DFT results

Within r2SCAN+rVV10, the Fm-3m ZrC(100)/R3m BaTiO3(11-20) interface is found to have a shortest interfacial contact distance of 2.14 Å and an interface dipole potential of 0.56 eV.
Cmcm SrSn(001) on P-3m1 HfS2(0001) was studied in r2SCAN+rVV10, where its shortest interfacial contact distance equals 2.96 Å and its interface dipole potential equals -1.91 eV.
Within r2SCAN+rVV10, P63/mmc PtSn(10-10) on P63/mmc GaSe(0001) is found to have a shortest interfacial contact distance of 3.24 Å and an interface dipole potential of 0.26 eV.
Within r2SCAN+rVV10, the Cmcm CaTi2O4(001)/P2/c MgWO4(010) interface is found to have a shortest interfacial contact distance of 2.15 Å and an interface dipole potential of -0.88 eV.
Within r2SCAN+rVV10, the Pm-3m SmRh(110)/Fd-3m ZnFe2O4(110) interface is found to have a shortest interfacial contact distance of 2.13 Å and an interface dipole potential of -1.54 eV.
the Fd-3m MgCu2(110)/R-3m NaHF2(01-12) interface was studied in r2SCAN+rVV10, where its shortest interfacial contact distance equals 2.12 Å and its interface dipole potential equals 1.84 eV.
Within r2SCAN+rVV10, the Fm-3m NdTe(100)/F-43m ZnTe(110) interface is found to have a shortest interfacial contact distance of 3.01 Å and an interface dipole potential of -0.76 eV.
Within r2SCAN+rVV10, the Fm-3m La(100)/P-3m1 Pr2O2Se(01-11) interface is found to have a shortest interfacial contact distance of 2.32 Å and an interface dipole potential of 0.42 eV.